| compound | case | functional | remark | minimum bond distance r_min(Mo–Mo) [Å] | d_max(Mo–Mo) [Å] | length of the Mo-N bond to the adsorbed species [Å] | length of the Mo-Si bond to the adsorbed species [Å] |
|---|---|---|---|---|---|---|---|
| adsorbate-free Mo (110) facet | surface Mo atom (bonded to 10 Mo, and to N and Si of the adsorbate; 0.1 Å above the adsorbate-free surface's top heavy atom) beside reacted SiH3(NEt2) (split into C4H11NSi (on Mo) and 2 × H (on Mo)), areal coverage of 0.89 per square nanometer | r2SCAN+rVV10 | other products may be lower | 2.67 | 3.19 | 2.30 | 2.71 |